hydroxylated α-cristobalite SiO₂(101) with 4.9 single silanols per nm², etch step (*O)3SiF + HCl(g) → (*O)2SiClF + *OH (HCl breaking the Si-O back bond), simulation cell with a 1.63 nm² cross-section parallel to the surface
functional: r²SCAN+rVV10
product-state length of the new Si-Cl bond: 2.06 Å
product-state length of the new O-H bond: 0.96 Å